Calculated properties

CrPt₅ (space group P4/mmm), (110) slab, 7.7 Å thick film by HSE06 (remark: doubtful: it includes the strain energy of another functional's geometry) => E_surf 2.1 J m-2
Ga₃Al₂N₂Sb₃ (space group Cm) by r²SCAN => E_form -0.1 eV per atom
Fe6GaSi (space group P4/mmm), Al substituting for Ga, 1 in 4 by MACE-MPA-0 (machine-learned potential) => substitution energy E_sub -0.4 eV
Mg₄Ag₃ (space group I4/mmm), (100) slab, 6.6 Å thick film by r²SCAN => E_surf 1.0 J m-2
LaRuGe (space group P4/nmm), neutral H interstitial, 24-atom cell, from the pure elements by PBEsol => E_f -0.6 eV
Sr2Pt6BP (space group R-3m), neutral P interstitial, 30-atom cell, from the pure elements by AM05 (remark: doubtful: it includes the strain energy of another functional's geometry) => E_f 0.2 eV
Co3AgCu2 (space group P3m1), (11-20) surface, 6.4 Å film by HSE06 => calculated VBM–CBM gap 0.0 eV
NbPtGe (space group Pnma) by v2-sregTM => density of states N(E) averaged over approximately EF ± 0.4 eV 0.587 states/eV per atom
ordered Cd₀.₆₂₅Hg₀.₃₇₅Se₀.₇₅Te₀.₂₅ (space group P1), As_Te (next to 2 Cd and 2 Hg), 1 in every 4 substituted by rVV10 => calculated electronic gap between occupied and empty levels 0.000 eV
TiV5 (space group C2/m), Zr substituting for Ti, 1 in 4 by optB88-vdW (remark: doubtful: it includes the strain energy of another functional's geometry) => substitution energy E_sub 0.5 eV
Pt₃Ni (space group I4/mmm), (100) slab, 5.7 Å thick film by HSE06 (remark: doubtful: the cells may be in different spin or electronic states, so their differences needn't come from the stated change) => density of states N(E) averaged over approximately EF ± 0.2 eV 0.431 states/eV per atom, degree of spin polarisation around EF -19.98 %, maximum local spin moment 1.511 Bohr magnetons
PdAu₃Sn₆ (space group P2₁/c), (001) slab, 14.4 Å thick film by BEEF-vdW => calculated VBM–CBM gap 0.0 eV
SrMgAu (space group Pnma), (010) slab, 4.5 Å thick film by HSE06 (remark: doubtful: it includes the strain energy of another functional's geometry) => E_surf 0.6 J m-2
MoRuNi (space group P2₁/m), (010) slab, 6.3 Å thick film by r2SCAN+rVV10 => WF 4.9 eV
ordered Mo₀.₇₅W₀.₂₅SiGe (space group Immm) by PET-OMat-S (machine-learned potential) => E_form -0.2 eV per atom
Mg₂AgInS₄ (space group Cm), (010) slab, 6.1 Å thick film by AM05 (remark: doubtful: it includes the strain energy of another functional's geometry) => E_surf 0.5 J m-2